Computed values

Experiment gives bulk BiTeI (P3m1) an optical gap of 0.39 eV (295 K, absorption).
Task: estimate the rVV10 result for a nanosheet of BiTeI [P6₃mc] (4 ML).
Answer: calculated band gap 0.38 eV

Q: What does BLYP give for a slab cut parallel to the (0001) plane of Ag (thickness ≈ 12 Å, Au substituted for the outermost Ag) (remark: doubtful)?
A: The work function is 4.68 eV.

Q: What does DFT-PBE give for Sb substituting for Ir (Sb(Ir)) in double perovskite Ba₂CaIrO₆ (1 of 4 replaced) (remark: not the ground state; doubtful)?
A: The substitution energy is -2.48 eV.

Q: What does DFT (r2SCAN) give for As substituting for P (As(P)) in Na3As-type Li₃P (+2% (0001) epitaxial strain, dopant fraction 1/18)?
A: The calculated widest gap near the Fermi level is 1.182 eV and the calculated gap between filled and empty levels is 1.182 eV.

Task: estimate the PBE+D3(BJ) result for Bi substituting for S (site 2 of 2) in InS [R3m] (1 in 14).
Answer: lattice constant a 3.942 Å, lattice constant c 24.10 Å, mean distance from the doped site to its 3 nearest neighbours 2.838 Å and change in volume per atom 3.246 %

Task: estimate the DFT-PBEsol result for a (001)-oriented surface of baddeleyite (ZrO₂) (film thickness 10.4 Å).
Answer: ionization energy 7.06 eV

Task: estimate the DFT (LDA) result for a (112̄0)-oriented surface of CaZn₂Sb₂ (calcium zinc antimonide) [P3̄m1] (film thickness 8.8 Å).
Answer: ionization energy 4.04 eV

Task: estimate the PET-OMAD-S (machine-learned potential) result for the Ba-Sr compound BaSr₃ [Fm3̄m].
Answer: shear modulus (Hill average) 6.31 GPa, Young's modulus (Hill average) 15.74 GPa, energy of mixing from Sr and Ba in the Im-3m structure 0.795 meV/atom and Poisson's ratio (Hill average) 0.247